Calculated properties

Q: What does r²SCAN molecular dynamics give for the recoil ejection of Al from the surface of F-modified Al(111) (29.0 F nm⁻² added to the bare surface) (kick along the outward normal to the Al atom, which has 6 Al-F and 3 Al-Al bonds to the surface and lies 0.98 Å below the highest atom, 0.83 nm² cell at 0 K, one trajectory after a recoil of 22.91 eV)?
A: The rise in potential energy 4.28 fs into the simulation is 2.40 eV, the rise in potential energy 8.94 fs into the simulation is 4.92 eV, the rise in potential energy 13.04 fs into the simulation is 4.54 eV, the rise in potential energy 18.05 fs into the simulation is 5.74 eV, the rise in potential energy 22.48 fs into the simulation is 8.19 eV and the rise in potential energy 28.44 fs into the simulation is 10.77 eV.

Q: What does r²SCAN+rVV10 give for a free-standing (101) film of 8 cation layers cut from polar orthorhombic (Pca21) HfO2 (polar axis c, with 4 H2O taken up on each face per 36 Å² cell) (remark: not checked against measurements; the bare film is only metastable; it may have no barrier to the lower form; some molecules are loosely bound and turn easily; sensitive to the arrangement of H; only metastable)?
A: The IE shift vs. bare film (from bulk E$_{v}$, avg. of both faces) is -0.62 eV.

Task: estimate the r²SCAN+rVV10 result for the band of the bend of OH bonded to Hf and Si (the lower in wavenumber of 2 such; one mode per cell) at the reacting site before the step Hf-O-H* + ZnEt2 → Hf-O-ZnEt* + C2H6 (earlier: HfCl4 binds at O-H and loses Cl as HCl, then H2O replaces the grafted group's Cl with OH, releasing HCl (three times)) on hydroxylated (101) face of α-cristobalite SiO$_{2}$ with 4.9 OH nm⁻² present as single silanols (cell covering 1.6 square nanometres) (remark: not checked against measurements; less sure, as it couples to atoms that were held).
Answer: IR intensity per cell from the dynamic dipole normal to the surface 16 km/mol

Task: estimate the TASK result for an O vacancy with 2 N in place of 2 O beside it near the interface of amorphous La2O3 on amorphous SiO2 (1.8 Å into the amorphous La2O3 from interface 1) (remark: one site in one model; a metastable level in HSE06; involves a charge at which two N have bonded as N2 or its anion; the defect moves or rebonds away from this site; includes a wider rearrangement of the stack; the same calculation in HSE06 missed its lab check).
Answer: ε(+1/0) − E$_{VBM}$, a-La$_{2}$O$_{3}$ 1.14 eV

Q: What does DFT-r2SCAN give for a Zn atom (bonded to 4 O; 2.99 Å from the defect) at an O vacancy (charge 0; the missing O was bonded to 2 In and 2 Zn; nearest metals Zn at 1.7 Å, In at 1.8 Å, In at 2.1 Å, Zn at 2.3 Å and Zn at 3.0 Å) in amorphous indium-zinc oxide (1:1 In:Zn) (remark: not checked against measurements; a learned potential made the glass; with the core hole its sign may differ)?
A: The initial-state zinc 1s core-electron binding energy minus its mean value in the film without defects is 0.15 eV and the initial-state zinc 1s core-electron binding energy minus that of the same atom without the defect is -0.10 eV.

Q: What does binary-encounter-Bethe (BEB) theory on G0W0 levels//ωB97X-D3(BJ) give for gaseous PMe2(tBu) (name: (tert-butyl)dimethylphosphine) (remark: not checked against measurements)?
A: The total electron-impact ionization cross section Q$_{ion}$(10 eV) is 0.414 Å², the total electron-impact ionization cross section Q$_{ion}$(12 eV) is 1.15 Å², the total electron-impact ionization cross section Q$_{ion}$(15 eV) is 3.40 Å², the total electron-impact ionization cross section Q$_{ion}$(20 eV) is 8.67 Å², the total electron-impact ionization cross section Q$_{ion}$(30 eV) is 16.1 Å² and the total electron-impact ionization cross section Q$_{ion}$(50 eV) is 21.6 Å².

Task: estimate the r²SCAN ΔSCF on HSE06 geometries result for a C atom (bonded to 1 C at 1.65 Å and 3 Si at 1.92 to 1.94 Å; bonded to the added C; 3.8 Å into the 4H-SiC from the interface) at C on Si's site (charge 0; 3.7 Å into the 4H-SiC from the interface) in a stack of N-incorporated SiO$_{2}$ on 4H-SiC(11$\bar{2}$0) (remark: atoms' shifts narrowly missed their lab check; one small model of the interface).
Answer: C 1s binding energy shift with respect to the same atom without the defect 0.65 eV

Task: estimate the LC-ωPBE-D3(BJ)/SMD//B3LYP-D4 result for the aqueous cleavage of the Si-O bond of SiF3-OHf(OH)3 (a cluster model of a silicate of Hf) by OH⁻ (3 further explicit waters, etchant at 1 mol/L, associative path) (remark: this method missed its lab check; includes the metal's uptake of water; the metal may hold too few waters; forms with a further bridge, which can be much lower, were left out).
Answer: Gibbs free energy of the reactant complex relative to the separated reactants at 25 °C -81.7 kJ/mol, free energy of TS1 (Si–O formation with H transfer) relative to the isolated reactants at 25 °C -63.0 kJ/mol, Gibbs free energy of the first intermediate (adduct) relative to the separated reactants at 25 °C -99.4 kJ/mol, Gibbs free energy of TS2 (2 H transfers) relative to the separated reactants at 25 °C -59.6 kJ/mol, Gibbs free energy of the second intermediate (adduct) relative to the separated reactants at 25 °C -81.4 kJ/mol and free energy of the third transition state (Si–O bond forming, hydrogen transfer) with respect to the isolated reactants at 25 °C -60.2 kJ/mol

Task: estimate the RPBE//rev-vdW-DF2 result for CH$_{3}$OH on CH$_{2}$CHCH$_{2}$-precovered Rh(211) (2.8 CH$_{2}$CHCH$_{2}$/nm²) (1.07 nm² of surface per periodic cell) (remark: the same calculation in rev-vdW-DF2 missed its lab check on clean surfaces).
Answer: adsorption energy, with more negative values meaning stronger binding 0.22 eV and ΔE$_{ads}$ relative to the clean surface (positive = weaker adsorption) 0.42 eV

Task: estimate the RPBE//rev-vdW-DF2 result for atomic H adsorbed on Si-terminated NiSi2(111) precovered with 5.2 H per nm² (1.15 nm² cell) (remark: the same calculation in rev-vdW-DF2 missed its lab check on clean surfaces).
Answer: ΔE$_{f}$ (vs. H$_{2}$(g)) -0.15 eV and ΔE$_{ads}$ relative to the clean surface (positive = weaker adsorption) 0.07 eV

Q: What does r²SCAN molecular dynamics give for the recoil ejection of MoBr from the surface of Br-modified Mo(110) (7.2 Br nm⁻² added to the bare surface) (MoBr kicked as a unit along the outward surface normal, shared ligands included, bound by 10 Mo-Mo, 1 Mo-Br and 2 Br-Mo bonds, Mo 2.07 Å below the topmost atom, 0.84 nm² supercell, T = 0 K, one 11.04 eV recoil trajectory)?
A: The sphere-integrated magnetic moment on the MoBr fragment after 15.76 fs is 0.00 μ_B, the sphere-integrated magnetic moment on the MoBr fragment after 32.77 fs is 1.39 μ_B, the sphere-integrated magnetic moment on the MoBr fragment after 51.35 fs is 2.54 μ_B, the sphere-integrated magnetic moment on the MoBr fragment after 71.94 fs is 3.13 μ_B, the sphere-integrated magnetic moment on the MoBr fragment after 99 fs is 3.51 μ_B and the sphere-integrated magnetic moment on the MoBr fragment after 128.31 fs is 3.74 μ_B.

Task: estimate the transition-state theory with Eckart tunneling on CCSD(T)//ωB97X-D3(BJ) result for the formation of IrH(SiH$_{2}$Cl)Cl(CO)$_{3}$ from IrH(CO)$_{3}$ and SiH$_{2}$Cl$_{2}$ by gas-phase oxidative addition (remark: the same calculation in ωB97M-V missed its lab check on rates; may be far slower at low pressure; its basis overbinds saddles with such heavy atoms, so the barrier is probably too low).
Answer: log10 k$_{HPL}$ at 100 °C (k in cm³/molecule/s) -23.9, log10 k$_{HPL}$ at 200 °C (k in cm³/molecule/s) -22.1, log10 k$_{HPL}$ at 300 °C (k in cm³/molecule/s) -21.0 and log10 k$_{HPL}$ at 400 °C (k in cm³/molecule/s) -20.1

Task: estimate the ωB97M-V/C-PCM//B3LYP-D4 result for the process S(O)$_{2}$(OH)(OOH) + Si(OH)(GeH$_{3}$)$_{3}$ → H$_{2}$SO$_{4}$ + Si(OH)(GeH$_{3}$)$_{2}$(OGeH$_{3}$) in the aqueous phase (undissociated solutes at 1 mol L⁻¹ in pure water, no explicit solvent molecules) (remark: checked against only a few measurements).
Answer: ΔG at 25 °C -465.0 kJ/mol

Task: estimate the DFT-PBEsol result for perovskite GdScO3 ((111) film at 0% biaxial strain, space group P21/c) (remark: not checked against measurements; functionals give different space groups).
Answer: lowest optical phonon frequency ω(Γ) for the 20-atom cell with no LO-TO correction 77 cm⁻¹ and max. optical phonon freq. at Γ (20-atom cell, no NAC) 652 cm⁻¹

Task: estimate the r²SCAN on r²SCAN+rVV10 geometries result for an N atom (in C2H6N; bonded to 2 C, and to Ga of the surface) of reacted SiH(NMe2)3 (split into C4H13N2Si (on Ga and N) and C2H6N (on Ga)) on pristine GaN (10$\bar{1}$0) facet (adsorption density 1.01 nm⁻²) (remark: other products may be lower).
Answer: net Bader charge of the nitrogen atom in the ground state -1.27 e, Bader atomic charge q(N) in the core-hole final state, hole charge counted -1.19 e and number of electrons gained by the adsorbate on core-hole formation from Bader analysis, which overestimates the charge transfer 0.28

Q: What does HSE06 on r²SCAN+rVV10 geometries give for monoclinic HfO$_{2}$, space group P21/c, doped with gadolinium (6.25% of cation sites) and containing 1.56% compensating oxygen vacancies (ε$_{xx}$ = ε$_{yy}$ = -3% referred to the polar phase's (001) plane, this phase's own lowest-energy orientation, one SQS realization, Hf$_{30}$Gd$_{2}$O$_{63}$) (remark: not checked against measurements; 4f levels left out)?
A: The highest occupied state relative to that of the polar Pca2_1 film (anion alignment) is -0.10 eV and the conduction band edge relative to that of the polar Pca21 film, with levels aligned at the anions is 0.37 eV.